Calculated properties

hexagonal lanthana, Si-for-La substitution neighboring an Y-for-La substitution (SiLa–YLa), charge +1, C1 but nearly Cs symmetry, local vibrational mode: the highest of 4, mainly a stretch of O-Si | r²SCAN (remark: its lab check passed, but had no case like this) | ²⁸Si→³⁰Si isotope shift of the harmonic frequency for the defect's Si atom -13.7 cm⁻¹ | harmonic isotopic shift on replacing ¹⁶O with ¹⁸O at a site 1.64 Å from the defect's Si -18.0 cm⁻¹
zincblende gallium phosphide (F-43m), Ga-site vacancy neighboring a H interstitial defect (V_Ga–Hᵢ), charge -2, C3v symmetry, local vibrational mode: the highest of 3, mainly a stretch of P-H | r²SCAN | deuterium isotopic shift Δν in the harmonic approximation (D substituted for the defect H) -657.5 cm⁻¹ | H/D wavenumber ratio in the harmonic approximation on deuteration of the defect 1.392
zinc-blende CdTe (F-43m), vacancy of Cd next to interstitial H, charge -1, C3v symmetry, local vibrational mode: the 2nd highest of 2, a bend or wag of H across its bond to Te, 2-fold degenerate | r²SCAN | deuterium isotopic shift Δν in the harmonic approximation (D substituted for the defect H) -107.7 cm⁻¹ | H/D wavenumber ratio in the harmonic approximation on deuteration of the defect 1.397
wurtzite gallium nitride, S-for-N substitution neighboring a N-site vacancy (SN–VN), charge +1, C1 symmetry, local vibrational mode: the 3rd highest of 3, in a phonon gap | r²SCAN (remark: its lab check passed, but had no case like this) | Δω_harm (³²S → ³⁴S, defect S atom) -7.9 cm⁻¹